Computed values

formula & space group & functional & result \\
\hline
Cu9Mg8Fe3Sb4O27 & P-62m, hexagonal & r2SCAN+U & shear modulus G 51 GPa; modulus of elasticity 137 GPa \\
Ti4Cr2AlSn & P-4m2, tetragonal & DFT-PBEsol & magnetization M 0.12 μB/atom \\
SrV3NSe4 & P2/m & DFT-r2SCAN & ρ_calc 5.03 g cm⁻³; signed distance to the hull of all other phases (positive above) 125 meV per atom; cohesive energy 4.67 eV per atom; electronic density of states at the Fermi level N(E_F) 0.09 per eV per atom \\
Mn2GeSe5 & P-3, trigonal & r2SCAN+rVV10 & magnitude of the spin polarization at the Fermi level 100 %; ferromagnetic stabilization energy relative to the lowest competing magnetic order 6 meV per magnetic atom \\